Calculated properties

CaAgAs in I4/mmm
functional: OFR2
ΔE_f: -0.7 eV per atom

Sc3Ir2Ag in Cmmm
functional: HSE06
remark: doubtful: it includes the strain energy of another functional's geometry
ΔE_f: -0.9 eV per atom

Ti4CO in P2/m
functional: rev-vdW-DF2
ΔE_f: -1.3 eV per atom

YFCl2 in C2/c
functional: PET-MAD-S 1.6 (machine-learned potential)
ΔE_f: -3.3 eV per atom

Cd5STe4 in I-4m2
functional: MS1
ΔE_f: -0.5 eV per atom

Pd5ZnP in P4/mmm
functional: AM05
ΔE_f: -0.5 eV per atom

BaCaY4O8 in F-43m
functional: HSE06
ΔE_f: -3.5 eV per atom

TiCuB in Cmcm
functional: RPA@r2SCAN
ΔE_f: -0.6 eV per atom

Nb2Pd2LiAg in Amm2
functional: WC
ΔE_f: 0.0 eV per atom

Re2MoS5Te in Cm
functional: rev-vdW-DF2
ΔE_f: -0.6 eV per atom

tin nitride in Pnma
functional: PET-MAD-S 1.6+D3(BJ) (machine-learned potential)
ΔE_f: 0.2 eV per atom

ScInSe3 in P21/m
functional: optB88-vdW
ΔE_f: -1.2 eV per atom

BaSrSi4 in F-43m
functional: PBEsol
ΔE_f: -0.3 eV per atom

Sr2SnF8 in C2/m
functional: SevenNet-0 (machine-learned potential)
ΔE_f: -3.3 eV per atom

Cd5MgSe3Te3 in P3m1
functional: PET-MAD-S 1.6+D3(BJ) (machine-learned potential)
ΔE_f: -0.7 eV per atom

Ca2ZnAs2 in Cmc21
functional: SevenNet-0 (machine-learned potential)
ΔE_f: -1.0 eV per atom

HfZrMoPd in P4mm
functional: PBEsol
ΔE_f: -0.4 eV per atom

trimanganese silicide in Pm-3n
functional: RPA@PBEsol
remark: doubtful: it includes the strain energy of another functional's geometry
ΔE_f: -0.2 eV per atom
lab value: Mn3Si (Fm-3m): formation enthalpy -25.6 kcal/mol (298 K)

Ti2Ir in I4/mmm
functional: r2SCAN
ΔE_f: -0.8 eV per atom

Hg2SnSiBi4 in I-4
functional: LDA
remark: doubtful: it includes the strain energy of another functional's geometry
ΔE_f: 0.2 eV per atom

MgBe3P2N6 in P1
functional: r2SCAN
ΔE_f: -1.2 eV per atom

ScIrAg6 in Fm-3m
functional: HSE06
remark: doubtful: it includes the strain energy of another functional's geometry
ΔE_f: 0.2 eV per atom

YLaAgCu in F-43m
functional: PBEsol
ΔE_f: -0.2 eV per atom

TiNi2Si2 in I4/mmm
functional: PBEsol
ΔE_f: -0.7 eV per atom